## SrMgAu2Ge2 (space group P-3m1), (11-20) surface, 11.1 Å film
LDA results
remark: doubtful
D(E) averaged from about 0.2 eV below to about 0.2 eV above E_F: 0.447 states/eV per atom

## HfAlC2 (space group P4/mmm), (110) surface, 13.5 Å film
HSE06 results
D(E) averaged from about 0.2 eV below to about 0.2 eV above E_F: 0.477 states/eV per atom

## BaRh2GeP, (100) film, about 8 Å thick, with Ru for the outermost Rh
r²SCAN results
D(E) averaged from about 0.2 eV below to about 0.2 eV above E_F: 0.490 states/eV per atom

## Al3V4 (100) surface (space group I4/mmm), 6.2 Å thick
LDA results
D(E) averaged from about 0.2 eV below to about 0.2 eV above E_F: 0.912 states/eV per atom

## TaNbMoMn (space group F-43m), (110) surface, 6.6 Å film
r²SCAN results
D(E) averaged from about 0.2 eV below to about 0.2 eV above E_F: 0.797 states/eV per atom
spin polarization near E_F: -15.43 %
maximum atom-resolved spin moment: 3.599 Bohr magnetons

## Au2Sr3Ge2 (001) surface (space group C2/m), 14.5 Å thick
r²SCAN results
D(E) averaged from about 0.2 eV below to about 0.2 eV above E_F: 0.784 states/eV per atom

## Mo2As3 (space group P21/m)
HSE06 results
D(E) averaged from about 0.2 eV below to about 0.2 eV above E_F: 0.277 states/eV per atom

## Pt3Co (11-20) surface (space group R-3m), 8.2 Å thick
optB88-vdW results
D(E) averaged from about 0.2 eV below to about 0.2 eV above E_F: 1.407 states/eV per atom
spin polarization near E_F: -27.29 %
maximum atom-resolved spin moment: 2.103 Bohr magnetons

## ScTe3 (space group Cmcm), 2D sheet, 1L nanosheet
HSE06+D3(BJ) results
D(E) averaged from about 0.2 eV below to about 0.2 eV above E_F: 0.173 states/eV per atom

## Pt3Ba (10-10) surface (space group R-3m), 6.6 Å thick
HSE06 results
D(E) averaged from about 0.2 eV below to about 0.2 eV above E_F: 0.382 states/eV per atom

## NbTi2CN2 (110) surface (space group I4mm), 10.7 Å thick
TASK results
D(E) averaged from about 0.2 eV below to about 0.2 eV above E_F: 0.331 states/eV per atom

## TaRu2Ge (space group I4/mmm), (100) surface, 10.3 Å film
BEEF-vdW results
D(E) averaged from about 0.2 eV below to about 0.2 eV above E_F: 0.743 states/eV per atom

## Cu9Ag (100) surface (space group Cmmm), 5.5 Å thick
r²SCAN results
D(E) averaged from about 0.2 eV below to about 0.2 eV above E_F: 0.329 states/eV per atom

## Tl3Sr, film with its surfaces parallel to the (111) planes, thickness ≈ 8 Å, Ca substituted for the outermost Sr
HSE06 results
remark: doubtful: the k-mesh, or the interpolation on it, may be too coarse
D(E) averaged from about 0.2 eV below to about 0.2 eV above E_F: 0.628 states/eV per atom

## Cu4Ag3 (100) surface (space group I4/mmm), 4.2 Å thick
PBEsol results
D(E) averaged from about 0.2 eV below to about 0.2 eV above E_F: 0.275 states/eV per atom

## InAgAu2Sb (11-20) surface (space group P3m1), 8.6 Å thick
r²SCAN results
D(E) averaged from about 0.2 eV below to about 0.2 eV above E_F: 0.298 states/eV per atom

## HfIrCoIn (space group F-43m), (110) surface, 4.5 Å film
LDA results
remark: doubtful
D(E) averaged from about 0.2 eV below to about 0.2 eV above E_F: 0.540 states/eV per atom

## L21 GaNi2Zr (110) surface, 10.7 Å thick
r²SCAN results
D(E) averaged from about 0.2 eV below to about 0.2 eV above E_F: 0.617 states/eV per atom

## NiPtCo2Fe2 (space group P-3m1)
HSE06 results
D(E) averaged from about 0.2 eV below to about 0.2 eV above E_F: 0.274 states/eV per atom
spin polarization near E_F: -19.32 %
maximum atom-resolved spin moment: 3.375 Bohr magnetons

## InCu3Ag (001) surface (space group P-1), 12.1 Å thick
HSE06 results
D(E) averaged from about 0.2 eV below to about 0.2 eV above E_F: 0.301 states/eV per atom

## Pd2Ti, film with its surfaces parallel to the (001) planes, thickness: approx. 9 Å
optB88-vdW results
D(E) averaged from about 0.2 eV below to about 0.2 eV above E_F: 0.977 states/eV per atom

## Pt4MoW (space group P4/mmm)
HISS+SOC results
D(E) averaged from about 0.2 eV below to about 0.2 eV above E_F: 0.484 states/eV per atom

## Sr2Ga2Ge (space group C2/m), (010) surface, 6.3 Å film
r²SCAN results
D(E) averaged from about 0.2 eV below to about 0.2 eV above E_F: 0.500 states/eV per atom

## TaBSe (space group R-3m), 2D sheet, 2L
r²SCAN results
D(E) averaged from about 0.2 eV below to about 0.2 eV above E_F: 0.184 states/eV per atom